Calculated properties

1. CH2C(C)O_ads on ruthenium (10-15): r2SCAN+rVV10//rev-vdW-DF2 (remark: the same calculation in rev-vdW-DF2 missed its lab check) formation energy referenced to gas-phase CH4, H2O and H2 2.19 eV
2. fluorinated silicate glass (SiOF) containing 7 at.% F (Si36F8O68 cell), reaction Si-F + HF → Si-F + HF of one molecule with one Si-F bond, at one 1.58 Å bond picked for a low transition state, with the attacked Si bonded to F at 1.58, O at 1.60, O at 1.61 and O at 1.61 Å, and the leaving F to Si at 1.58 Å, the 2nd of 2 such, in the product: r2SCAN+rVV10 (remark: the glass is a bond-switching model) Bader atomic charge Q of the attacked silicon centre 3.28 e, QTAIM charge of the molecule's F atom -0.85 e
3. third transition state in the aqueous cleavage of the Ti-N bond of Ti(NH2)3-NHTi(NH2)3 (a cluster model of a nitrogen-rich nitride of Ti) by HF with H3O⁺, 3 further explicit waters, etchant at 1 mol/L, its parts already together, a path on which the metal first binds the new group; at this point: Ti-N breaks: B3LYP-D4/C-PCM (remark: the vibrations don't confirm a saddle) Ti–N distance to the leaving group 3.132 angstrom, magnitude of the unstable-mode frequency 23 cm^-1
4. a free-standing (001) film of 6 cation layers cut from polar orthorhombic (Pca21) Hf0.5Zr0.5O2, polar axis c, Hf and Zr in alternate planes, 1×2 cell, with 2 × (OH⁻ added on the positive face and H⁺ added on the negative face), doped with 1 Si for Hf per 53 Å² cell, dopants in the outermost cation layer at the polarization's negative face: one-shot HSE06 on r2SCAN+rVV10 orbitals and geometries (remark: not checked against measurements; includes a lasting rearrangement of the host; sensitive to the arrangement of H; the k-mesh can miss a band edge) ionization potential E_vac − E_VBM at the positively polarized surface 7.54 eV, ionization energy of the negative polar surface 7.92 eV, electron affinity of the positive polar surface 2.19 eV, electron affinity χ of the negatively poled surface 2.57 eV, calculated band gap (counting any surface states) 5.35 eV
5. gas-phase dissociation Cu(acac)(SMe2)⁺ → Cu(acac) + Me2S⁺, acac: acetylacetonato: ωB97M-V//ωB97X-D3(BJ) (remark: not checked against measurements; the double hybrid and the other functionals disagree) energy change on dissociation at 0 K 3.11 eV
6. substrate-free 1L-WSi2N4 with one adsorbed W atom: rev-vdW-DF2 stable defect charge q (E_F = midgap) 0.00 e
7. Cr adatom on freestanding h-BN monolayer with a B vacancy, biaxially stretched by 4%, at the transition state for passing through: r2SCAN+rVV10 distance from the sheet's mid-plane 0.00 angstrom, Bader charge on the Cr atom 1.49 e, Hirshfeld magnetic moment of Cr 2.79 μ_B, M_tot 3 μ_B, d_min(Cr–N) 1.79 angstrom, energy cost of deforming the sheet 0.38 eV
8. amorphous mixed oxide of indium, gallium and zinc in the atomic proportions 3:1:2, O atom (of a hydroxyl; neighbours Zn at 1.94 Å (which has 4 O), In at 2.13 Å (4 O); H at 1.023 Å; 1.02 Å from the defect) at interstitial H (charge -1; as a hydroxyl; nearest metals Zn at 2.5 Å, Ga at 2.6 Å, Zn at 2.6 Å, Zn at 2.6 Å and In at 2.7 Å): r²SCAN (remark: not checked against measurements; a learned potential made the glass; it may ionize in a larger cell; metals trap two of the electrons, and in HSE06 such forms are almost never as stable as charge +1; includes a lasting rearrangement of the glass; without the cell's charged background, about 0.2 eV higher per unit of positive charge; with the core hole its sign may differ) initial-state chemical shift of the O 1s binding energy from its mean in the defect-free film 0.10 eV, O 1s binding energy shift in the initial-state approximation, relative to the same atom without the defect -0.50 eV
9. ZrAl3 [Pm-3m]: PBEsol + defect scattering theory (remark: not checked against measurements; this defect holds the excess only above a site fraction of about 4e-05 at 400 °C) off-stoichiometry residual resistivity coefficient per at.% Zr excess, for Zr atoms occupying Al sites at low defect concentration 18.4 μΩ·cm
10. bare TiN(100), MoOF4 adsorbed on a full inhibitor layer of acetylacetone (enol) (bound by Hacac → C5H7O2* + ½ H2; 3.4 per nm²), less one molecule per cell,, 1.78 nm² cell: transition-state theory on r2SCAN+rVV10 (remark: not checked against measurements; its electronic state is in doubt; with estimated vibrations) Arrhenius activation energy of molecular desorption at 400 °C 3.58 eV, lg(A/s⁻¹) for desorption of the undissociated molecule, T = 400 °C 18.4, log10 of the first-order rate constant for molecular desorption in s⁻¹ at 250 °C -16.1, log10 of the first-order rate constant for molecular desorption in s⁻¹ at 400 °C -8.4, log10 of the first-order rate constant for molecular desorption in s⁻¹ at 550 °C -3.5
11. monoclinic ZrO2 [P21/c], Re on Zr's site, net spin 0 μB at charge +3 and 1 μB at charge +2: r²SCAN mass-weighted structural difference ΔQ = (Σ m_i ΔR_i²)^½ between charge states +3 and +2 1.53 amu^½ Å, largest atomic displacement between the +3 and +2 charge states 0.12 angstrom
12. atomic Cl adsorbed on fluorinated bixbyite Y2O3(111), with 9.3 F per nm², coverage 0.52 per nm²: r2SCAN+rVV10 (remark: a self-trapped state could be lower; the gap nearly closes, so it's sensitive to the cell and method; one of several forms of this termination) E_def,surf 0.97 eV, interaction energy between the deformed adsorbate and the deformed surface -2.30 eV, ΔE_c,nl on adsorption (nonlocal dispersion term) -0.12 eV, zero-point energy change upon adsorption (ΔZPE) 0.02 eV, harmonic wavenumber of the highest-frequency adsorbate mode 250 cm^-1
13. gaseous Ge(OMe)4⁺, doublet, cation of: tetramethoxygermane: ωB97X-D3(BJ) zero-point vibrational energy 4.536 eV
14. elementary step AlClI2* → AlI2* + Cl* at the Al/Ir-terminated (110) surface of IrAl: RPBE//rev-vdW-DF2 (remark: further bonds break past the saddle) E_TS − E_IS, with the adsorbed reactant as initial state 0.78 eV, transition-state energy referenced to the vapour-phase reactant -1.21 eV
15. gaseous SnH3(SMe), name: trihydrido(methanethiolato)tin: binary-encounter-Bethe (BEB) theory on Hartree-Fock orbitals with an ωB97M-V threshold (remark: not checked against measurements) rate coefficient for ionization by electron impact (Maxwell–Boltzmann distribution, k_BT_e = 2 eV) 4.8e-16 m³/s, rate coefficient for ionization by electron impact (Maxwell–Boltzmann distribution, k_BT_e = 3 eV) 3.5e-15 m³/s, rate coefficient for ionization by electron impact (Maxwell–Boltzmann distribution, k_BT_e = 5 eV) 2e-14 m³/s, rate coefficient for ionization by electron impact (Maxwell–Boltzmann distribution, k_BT_e = 10 eV) 9.5e-14 m³/s
16. layered hexagonal (held flat) AlN with Gd on 16.7% of the cation sites, stress-free, one quasi-random Al40Gd8N48 cell: HSE06 on r2SCAN+rVV10 geometries (remark: this method missed its lab check; 4f levels left out) calculated band gap (counting any defect levels) 3.26 eV
17. fluorine-passivated β-Ga2O3(010) with 11.6 fluorine atoms per nm², ligand transfer F* + AlCl(CH3)2 → Cl* + AlF(CH3)2, which hands Cl to a top Ga atom (originally bonded to 3 F and 2 O; already with 1 Cl in place of as many F), 1.37 nm² cell: transition-state theory on ωB97M-V//r2SCAN+rVV10 (remark: r2SCAN+rVV10 missed its lab check on barriers; a higher saddle may lie on the way; the products lie above the transition state; the surface is metastable, as it has a lower form) log10 k (k in s⁻¹) at 150 °C, starting from the adsorbed state 7.8, log10 k (k in s⁻¹) at 250 °C, starting from the adsorbed state 8.7, log10 k (k in s⁻¹) at 350 °C, starting from the adsorbed state 9.3
18. substrate-free Hf0.5Zr0.5O2 film 6 cation layers thick, cut parallel to the (010) plane of the monoclinic P21/c crystal, Hf and Zr in alternate planes, 2×1 cell, bare: one-shot HSE06 on r2SCAN+rVV10 orbitals and geometries (remark: not checked against measurements) γ_surf (mean of both faces) 1.36 J/m2, ΔE vs. bulk monoclinic (P21/c) 374.5 meV per cation
19. gaseous TaO2F, name: fluorodioxotantalum: ωB97M-V//ωB97X-D3(BJ) contribution of tantalum 5d atomic orbitals to the molecular orbital holding the excess electron in the relaxed anion 43 %, contribution of tantalum 6s atomic orbitals to the molecular orbital holding the excess electron in the relaxed anion 42 %, fraction of the excess-electron orbital not spanned by the occupied free-atom shells at the anion equilibrium geometry 10 %, root-mean-square radius of the excess electron's orbital at the optimized anion geometry 1.6 angstrom
20. Ca_i in a-SiCN:H ([H] = 39 at.%), charge +1, Fermi level at mid-gap, mean over cells' lowest sites: r²SCAN (remark: not checked against measurements; the glass is a bond-switching model; charge or spin leaves the guest in some cells; the glass settled further in some cells) E_sol vs. bulk Ca 0.16 eV, formation energy with μ_Ca set to the energy of an isolated Ca atom -1.94 eV
21. C2H2_ads on iridium (211): r2SCAN+rVV10//rev-vdW-DF2 (remark: the same calculation in rev-vdW-DF2 missed its lab check on binding energies) Gibbs free energy change on adsorption (harmonic) at 200 °C and 10 Pa -2.52 eV, Gibbs free energy change on adsorption (harmonic) at 300 °C and 10 Pa -2.25 eV, Gibbs free energy change on adsorption (harmonic) at 400 °C and 10 Pa -1.99 eV
22. parallel bilayer of WSi2N4 on MoSi2N4 in AbBcBbA CaAbAaC stacking, sites lettered from the bottom, anions in capitals, strained to a common lattice: LDA (remark: not checked against measurements) energy of the valence band top measured from the vacuum level above -5.355 eV, energy of the conduction band bottom with the top-side vacuum level set to zero -3.964 eV
23. InGaZnO4 (amorphous, quench rate = 3 K/ps), Ga atom (neighbours O at 1.81, 1.82 and 1.92 Å; H at 1.66 Å; nearest metal Zn at 3.05 Å; 1.66 Å from the defect) at an O vacancy holding two H (charge 0; as two H on metals; the missing O was bonded to 2 In and 1 Ga; nearest metals Ga at 1.9 Å, In at 2.0 Å, In at 2.5 Å, Zn at 3.1 Å and Ga at 3.4 Å): HSE06 ΔSCF on r2SCAN geometries (remark: not checked against measurements; a learned potential made the glass) gallium 2p core-level binding energy minus its mean value in the film without defects 0.22 eV
24. gas-phase reaction GaH2(NMe2) → GaH + HNMe2: r2SCAN-D4//PBE0-D3(BJ) (remark: not checked against measurements) 298 K reaction enthalpy 136.3 kJ mol⁻¹
25. dissociative attachment of a free electron to GeCl3(NSi2H6) (gas phase, products GeCl2(NSi2H6)⁻ and Cl): PBE0-D3(BJ)//ωB97X-D3(BJ) (remark: not checked against measurements) thermochemical reaction threshold ΔE(0 K) 0.36 eV
26. hydroxylated α-cristobalite SiO2(101) (single silanols, 4.9 OH/nm²), C atom (in a molecule with no bond to the surface; bonded to 3 H and C; one of 6 alike) of intact adsorbed 2,2,6,6-tetramethyl-3,5-heptanedione (enol), coverage 0.61 per nm²: HSE06 ΔSCF on r2SCAN+rVV10 geometries (remark: not checked against measurements) core-level C 1s binding-energy shift (relative to C bonded to 3 H and C in gaseous Hthd, 1.54 Å from its heavy neighbour) -0.16 eV
27. reactant complex of the gas-phase abstraction Ni(tmeda)Cl2 + CH3 → Ni(CH3N(CH2)CH2CH2N(CH3)CH3)Cl2 + CH4, doublet; tmeda: tetramethylethylenediamine: PW6B95-D3(BJ)//ωB97X-D3(BJ) (remark: not checked against measurements; spin-contaminated) enthalpy at 298 K with respect to the infinitely separated reactants -63.1 kJ mol⁻¹
28. reaction IrH(PF3)4(g) + SiHCl3(g) + 1/2 H2(g) → IrSi(s) + 4 PF3(g) + 3 HCl(g): optB88-vdW//rev-vdW-DF2 (remark: this method missed its lab check, putting depositions too far uphill) ΔE_el for the reaction 3.08 eV, Gibbs free energy of reaction at 200 °C and 1 bar partial pressure of each gas -0.48 eV, Gibbs free energy of reaction at 300 °C and 1 bar partial pressure of each gas -1.16 eV, Gibbs free energy of reaction at 400 °C and 1 bar partial pressure of each gas -1.83 eV
29. bare Mo(110), MoCl5 adsorbed on a full inhibitor layer of butyl(dimethylamino)dimethylsilane (bound by SiMe2(nBu)(NMe2) → SiC8H20N* + ½ H2; 2.0 per nm²), less one molecule per cell,, 1.54 nm² cell: r2SCAN+rVV10 nearest-neighbor distance from the molecule's Cl to surface Mo 2.53 angstrom, shortest Mo–Mo distance between the molecule and the surface 2.72 angstrom, z(Mo, precursor) − z(top heavy atom, undisturbed layer) -2.6 angstrom, Bader net charge of the adsorbate -2.17 e
30. solid In(C12H22N3)(Me)2 (C12H22N3 has SMILES CN(C)Cc1ccc(CNC(C)(C)C)[n-]1), molecular crystal, space group P21/c, 4 formula units per primitive cell, hypothetical packing copied from the Al analogue: r2SCAN-D4//rev-vdW-DF2 (remark: the same calculation in rev-vdW-DF2 missed its lab check on differences between like compounds; the real compound may be bridged, and far less volatile) sublimation energy at 0 K without ZPE 115.3 kJ mol⁻¹, enthalpy of sublimation at 298 K, estimated as the static sublimation energy minus 2RT 110.3 kJ mol⁻¹, ΔE_disp (D4 part of the static sublimation energy) 70.4 kJ mol⁻¹
31. solid Rh(cod)(C5H5), molecular crystal, space group P21/c, 4 formula units per primitive cell, hypothetical packing copied from the Co analogue: rev-vdW-DF2 mass per unit volume 1.766 g/cm³, lattice repeat distance along the unique axis 7.580 angstrom, Γ-point frequency of the lowest optical branch 39 cm^-1
32. an adatom of Au on free-standing monolayer MoS2 (2H) under 4% biaxial tension: dielectric-dependent range-separated hybrid r2SCAN (remark: such values missed their lab check) (1+/0) charge transition level above the VBM 0.68 eV, (1+/0) charge transition level below the CBM 1.08 eV, (+1/0) charge transition level relative to the vacuum level -5.68 eV